Computed values

| Formula | Space group | System | Functional | Result | experiment |
|---|---|---|---|---|---|
| NiAs-type magnesium telluride | P63/mmc | biaxial ε_∥ = +1.5%, (0001) plane | r2SCAN | unit-cell edge length a 4.271 Å; cell length c 6.812 Å; density 4.687 g/cm^3; average distance from each atom to its closest neighbor 2.997 Å; minimum first-shell coordination distance d_min of Mg 2.997 Å; longest Mg bond length in the first coordination shell 2.997 Å | unstrained MgTe (wurtzite, P63mc): density = 3.85 g/cm³ |
| hcp cobalt metal | P63/mmc | - | AM05 | total magnetic moment per atom 1.61 μB per atom | saturation moment per atom = 1.7 μB (0 K) |